DFT results

Crystal, Functional, Remark, Thermochemical threshold Eth(0 K) [eV]
gas-phase dissociative ionization e⁻ + SiH3Ph → SiH3⁺ + Ph + 2 e⁻, PBE0-D3(BJ)//ωB97X-D3(BJ), not checked against measurements, 12.21